Simulation summary

Within harmonic transition-state theory on r2SCAN+rVV10//rev-vdW-DF2, *Ru(PF2) → *Ru + *PF2 on Ru(0001) (remark: the same calculation in rev-vdW-DF2 missed its lab check on barriers; the saddle has no imaginary mode on a rigid slab) is found to have a log₁₀ of the forward rate constant kf (s⁻¹) at 200 °C of 7.5, a log₁₀ of the forward rate constant kf (s⁻¹) at 300 °C of 8.3, a log₁₀ of the forward rate constant kf (s⁻¹) at 400 °C of 8.9 and a log10 of the reverse reaction rate per site in s⁻¹ at unit coverages and 300 °C of 7.1. Within harmonic transition-state theory on RPBE//rev-vdW-DF2, the ligand dissociation step Rh(acac)(CO)2(ad) → acac(ad) + Rh(CO)2(ad) on the (111) facet of Rh (acac: acetylacetonate) (remark: the barrier may be too low, as DFT didn't follow the whole path; DFT didn't follow the whole path) is found to have a log₁₀ of the forward rate constant kf (s⁻¹) at 200 °C of 4.0, a log₁₀ of the forward rate constant kf (s⁻¹) at 300 °C of 5.6, a log₁₀ of the forward rate constant kf (s⁻¹) at 400 °C of 6.8, a log10 of the reverse reaction rate per site in s⁻¹ at unit coverages and 300 °C of 9.7 and a common logarithm of the reaction probability per molecule striking the surface from the gas at 300 °C of -8.0.